formula & space group & case & functional & remark & surface energy [J/m^2] \\
\hline
Ba2LaRhO6 & Fm-3m & (110) surface, 9.0 Å film & r2SCAN+D3(BJ) & doubtful: it includes the strain energy of another functional's geometry & 1.3 \\
Ba$_{2}$MgAu$_{6}$Si & R-3m, rhombohedral & (11-20) face, film thickness 10.1 Å & HISS & doubtful: it includes the strain energy of another functional's geometry & 0.6 \\
WMo$_{2}$Ge$_{6}$ & Immm, orthorhombic & (010) face, film thickness 4.1 Å & r²SCAN & - & 1.5 \\
Fr$_{2}$HgF$_{2}$Cl$_{2}$ & I4/mmm, tetragonal & (100) face, film thickness 12.4 Å & PBEsol & - & 0.2 \\
KInTe$_{2}$ & I4/mcm, tetragonal & (100) face, film thickness 4.3 Å & r²SCAN & - & 0.2 \\
Zr$_{4}$C$_{2}$SbS & P-6m2, hexagonal & (11-20) face, film thickness 5.1 Å & r²SCAN & - & 2.0 \\
ScPd$_{5}$Zn$_{4}$ & P4/mmm, tetragonal & (110) face, film thickness 4.5 Å & r²SCAN & - & 1.2 \\
InGa$_{3}$PAs$_{3}$ & R3m, rhombohedral & (11-20) face, film thickness 6.1 Å & PBEsol & - & 0.7 \\
Pb2Sn4S3Se3 & P2/m & (110) surface, 10.8 Å film & r²SCAN & - & 0.3 \\
Mn$_{3}$Ge & P6$_{3}$/mmc, hexagonal & (10-11) face, film thickness 15.0 Å & HSE06 & doubtful: it includes the strain energy of another functional's geometry & 1.1 \\
chromium aluminum carbide (Cr$_{2}$AlC) & R-3m, rhombohedral & (11-20) face, film thickness 5.6 Å & HSE12s & doubtful: it includes the strain energy of another functional's geometry & 1.4 \\
La$_{3}$Co$_{2}$Si$_{2}$N$_{3}$ & I4/mmm, tetragonal & (100) face, film thickness 3.8 Å & PET-OMat-S (machine-learned potential) & - & 1.2 \\